DFT results

| Compound | Space group | Theory | Result |
|---|---|---|---|
| orthorhombic NbNi₆Ta | Pmm2 | DFT-r2SCAN | elastic constant (C11) 395 GPa; elastic constant (C12) 140 GPa; elastic constant (C13) 170 GPa; elastic constant (C22) 408 GPa; elastic constant (C23) 168 GPa; elastic constant (C33) 378 GPa |
| hexagonal La₂Ni₇ | - | DFT-r2SCAN | elastic constant (C11) 197 GPa; elastic constant (C12) 114 GPa; elastic constant (C13) 85.6 GPa; elastic constant (C33) 211 GPa; elastic constant (C44) 46.9 GPa |
| orthorhombic Ge₃Pt₂Y₃ | Cmcm | DFT-r2SCAN | elastic constant (C44) 61.0 GPa; elastic constant (C55) 65.7 GPa; elastic constant (C66) 63.0 GPa |
| orthorhombic LaSrZn₄ | Imm2 | DFT-r2SCAN | elastic constant (C44) 16.3 GPa; elastic constant (C55) 18.5 GPa; elastic constant (C66) 6.4 GPa |
| triclinic La₄O₁₂Zr₃ | P1̄ | DFT-r2SCAN | elastic constant (C45) 0.7 GPa; elastic constant (C46) 5.9 GPa; elastic constant (C56) 10.0 GPa |
| orthorhombic FeMoSc | Imma | DFT-r2SCAN | elastic constant (C44) 63.1 GPa; elastic constant (C55) 55.0 GPa; elastic constant (C66) 51.0 GPa |
| triclinic C₁₄H₉Cu₂N₅S₂ | P1̄ | r²SCAN+rVV10 | elastic constant (C45) 0.8 GPa; elastic constant (C46) -1.8 GPa; elastic constant (C56) -5.3 GPa |
| tetragonal AsSiZr₄ | P4/mcc | DFT-r2SCAN | elastic constant (C11) 251 GPa; elastic constant (C12) 70.7 GPa; elastic constant (C13) 75.6 GPa; elastic constant (C33) 240 GPa; elastic constant (C44) 112 GPa; elastic constant (C66) 83.4 GPa |
| monoclinic BiGdO₄ | P2₁/c | DFT-r2SCAN | elastic constant (C44) 74.2 GPa; elastic constant (C55) 56.3 GPa; elastic constant (C66) 32.1 GPa; elastic constant (C15) 24.6 GPa; elastic constant (C25) 20.4 GPa; elastic constant (C35) 7.4 GPa |
| orthorhombic GaNZr₃ | Cmcm | DFT-r2SCAN | elastic constant (C11) 273 GPa; elastic constant (C12) 112 GPa; elastic constant (C13) 98.4 GPa; elastic constant (C22) 222 GPa; elastic constant (C23) 90.7 GPa; elastic constant (C33) 287 GPa |
| monoclinic Au₆MnZr | C2/m | DFT-r2SCAN | elastic constant (C44) 39.1 GPa; elastic constant (C55) 28.8 GPa; elastic constant (C66) 55.7 GPa; elastic constant (C15) -15.1 GPa; elastic constant (C25) 5.8 GPa; elastic constant (C35) 17.5 GPa |
| monoclinic Cu₂Ga₂Ni₅ | C2/m | DFT-r2SCAN | elastic constant (C44) 96.4 GPa; elastic constant (C55) 113 GPa; elastic constant (C66) 92.4 GPa; elastic constant (C15) -2.8 GPa; elastic constant (C25) -9.8 GPa; elastic constant (C35) -12.4 GPa |
| monoclinic Cu₃OPSe₃ | Cm | DFT-r2SCAN | elastic constant (C46) -8.7 GPa |
| tetragonal ClPrTe | P4/nmm | r²SCAN+rVV10 | elastic constant (C11) 98.7 GPa; elastic constant (C12) 52.1 GPa; elastic constant (C13) 42.8 GPa; elastic constant (C33) 118 GPa; elastic constant (C44) 30.7 GPa; elastic constant (C66) 49.3 GPa |
| orthorhombic AlSc₂Si₂ | Immm | DFT-r2SCAN | elastic constant (C11) 208 GPa; elastic constant (C12) 82.4 GPa; elastic constant (C13) 51.1 GPa; elastic constant (C22) 166 GPa; elastic constant (C23) 57.3 GPa; elastic constant (C33) 204 GPa |
| Ca2PdAu3 | Pmm2 | DFT-r2SCAN | elastic constant (C11) 55.9 GPa; elastic constant (C12) 43.3 GPa; elastic constant (C13) 39.8 GPa; elastic constant (C22) 129 GPa; elastic constant (C23) 115 GPa; elastic constant (C33) 131 GPa |
| orthorhombic lithium hypomanganate (Li₃MnO₄) | Pmn2₁ | r²SCAN+U | elastic constant (C44) 34.5 GPa; elastic constant (C55) 40.2 GPa; elastic constant (C66) 34.4 GPa |
| monoclinic AgF₅Ir | C2/c | DFT-r2SCAN | elastic constant (C44) 11.5 GPa; elastic constant (C55) 26.9 GPa; elastic constant (C66) 7.1 GPa; elastic constant (C15) 0.5 GPa; elastic constant (C25) -3.6 GPa; elastic constant (C35) 5.6 GPa |
| orthorhombic silver(I) telluride (Ag₂Te) | P2₁2₁2₁ | DFT-r2SCAN | elastic constant (C11) 67.9 GPa; elastic constant (C12) 29.5 GPa; elastic constant (C13) 37.0 GPa; elastic constant (C22) 78.2 GPa; elastic constant (C23) 46.7 GPa; elastic constant (C33) 94.0 GPa |
| HfMnFe4 | F-43m | DFT-r2SCAN | elastic constant (C11) 226 GPa; elastic constant (C12) 90.5 GPa; elastic constant (C44) 86.1 GPa |
| double perovskite CoMnO₆Sm₂ | - | r²SCAN+U | elastic constant (C44) 108 GPa; elastic constant (C55) 85.1 GPa; elastic constant (C66) 81.1 GPa; elastic constant (C15) 1.2 GPa; elastic constant (C25) -8.3 GPa; elastic constant (C35) 9.9 GPa |
| tetragonal AsAuO₄ | I4̄ | DFT-r2SCAN | elastic constant (C16) -7.4 GPa |
| triclinic Bi₄Ga₂In₅ | P1̄ | r²SCAN+rVV10 | elastic constant (C44) 6.0 GPa; elastic constant (C55) 6.3 GPa; elastic constant (C66) 9.0 GPa; elastic constant (C14) 0.2 GPa; elastic constant (C15) -0.8 GPa; elastic constant (C16) 0.2 GPa |
| tetragonal AlMg₃Sr₄ | P4/mmm | DFT-r2SCAN | elastic constant (C11) 33.7 GPa; elastic constant (C12) 16.6 GPa; elastic constant (C13) 18.6 GPa; elastic constant (C33) 30.7 GPa; elastic constant (C44) 25.1 GPa; elastic constant (C66) 21.6 GPa |